Computed values

| Formula | Symmetry | System | Theory | Remark | Result |
|---|---|---|---|---|---|
| In2SnSe3 | P21/m, No. 11 | Cd_In (7-fold site), Cd doping level: 25% | r²SCAN | - | ⟨dNN⟩ (dopant site, 7-fold coordination) 3.103 Å; relative change in mean atomic volume -5.477 % |
| B20 NiSi | P213, No. 198 | Pb_Ni, Pb doping level: 6.25% | r²SCAN | - | ⟨dNN⟩ (dopant site, 7-fold coordination) 2.879 Å; relative change in mean atomic volume 10.45 % |
| monoclinic Y2O3 | - | Sc_Y (site 1 of 3), sublattice concentration 1/18 | r²SCAN | doubtful: the result may have an error that comes from the set-up or the analysis | ⟨dNN⟩ (dopant site, 7-fold coordination) 2.368 Å |
| Zr2TiPd2Ni2As4 | P1, No. 1 | C_As (7-fold site), sublattice concentration 1/12 | r²SCAN | doubtful: a label or description may not fit the structure that was computed | ⟨dNN⟩ (dopant site, 7-fold coordination) 2.440 Å |
| BaSc2O4 | I41/amd | Cl substituting for O, 1 in 16 | HSE06 | - | ⟨dNN⟩ (dopant site, 7-fold coordination) 2.894 Å; relative change in mean atomic volume 4.822 % |
| Sr2SnO4 | P42/ncm | Rh substituting for Sr, 1 in 8 | HSE06 | doubtful: the result may have an error that comes from the set-up or the analysis | ⟨dNN⟩ (dopant site, 7-fold coordination) 2.684 Å |